Simulation summary

According to r2SCAN with HSE06 band edges, the point defect H_{i} in Cd5OS4 in I-4m2 (in the growth that favours it most) has a defect formation energy at the valence band maximum (q = +1) of -1.33 eV and a defect formation energy at the valence band maximum (q = 0) of 0.39 eV. At the r2SCAN+rVV10 with HSE06 band edges level, Ga on Ag's site in chalcopyrite AgGaSe2 in I-42d (in the growth that favours it most) (remark: further charges may be stable) shows a defect formation energy at the valence band maximum (q = +2) of -0.37 eV, a defect formation energy at the valence band maximum (q = +1) of 0.59 eV and a defect formation energy at the valence band maximum (q = 0) of 1.58 eV.